According to Boltzmann equation in r2SCAN, KGaSnO$_4$ (space group Pmmn, No. 59) (temperature: 300) has a directionally averaged lattice thermal conductivity κ$_L$ at 300 K from the r2SCAN phonon BTE of 4.67 W m-1 K-1, a smallest principal value of the lattice thermal conductivity tensor at 300 K calculated with the r²SCAN functional of 1.85 W m-1 K-1, a κ$_L$,max/κ$_L$,min (r2SCAN, 300 K) of 3.4, a mean relative phonon linewidth at 300 K (r2SCAN) of 2.5 % and a r2SCAN BTE coherent share of κ$_{lat}$ at 300 K of 8 %. According to Boltzmann equation in r2SCAN, LiYF4 (space group I41/a) has a directionally averaged lattice thermal conductivity κ$_L$ at 300 K from the r2SCAN phonon BTE of 5.72 W m-1 K-1. Experimentally, it has a thermal conductivity of 6 W/(m K) (scheelite, 300 K). At the Boltzmann equation in r2SCAN+rVV10 level, La$_2$S$_3$ (space group Pnma, No. 62) shows a directionally averaged lattice thermal conductivity κ$_L$ at 300 K from the r2SCAN phonon BTE of 2.81 W m-1 K-1. Experimentally, La2S3 (phase not stated) has a thermal conductivity of 2.3 W/(m K) (293 K). At the Boltzmann equation in r2SCAN level, RbAl$_2$TaO$_6$ (space group R$\bar{3}$, No. 148) (temperature: 300) shows a directionally averaged lattice thermal conductivity κ$_L$ at 300 K from the r2SCAN phonon BTE of 3.90 W m-1 K-1. According to Boltzmann equation in r2SCAN, NaZnGaN2 (space group P3m1) (temperature: 300) has a directionally averaged lattice thermal conductivity κ$_L$ at 300 K from the r2SCAN phonon BTE of 8.91 W m-1 K-1 and a r2SCAN BTE coherent share of κ$_{lat}$ at 300 K of 2 %. According to Boltzmann equation in r2SCAN, UO$_2$Cl$_2$ (space group Pnma, No. 62) has a directionally averaged lattice thermal conductivity κ$_L$ at 300 K from the r2SCAN phonon BTE of 1.46 W m-1 K-1. According to Boltzmann equation in r2SCAN, La$_2$O$_2$Te (space group I4/mmm, No. 139) (temperature: 300) has a directionally averaged lattice thermal conductivity κ$_L$ at 300 K from the r2SCAN phonon BTE of 7.93 W m-1 K-1 and a r2SCAN BTE coherent share of κ$_{lat}$ at 300 K of 1 %. According to Boltzmann equation in r2SCAN, ZnSc2S4 (space group Fd-3m) has a directionally averaged lattice thermal conductivity κ$_L$ at 300 K from the r2SCAN phonon BTE of 9.04 W m-1 K-1 and a κ$_L$ (r2SCAN, T = 300 K, grain size 50 nm) of 3.4 W m-1 K-1.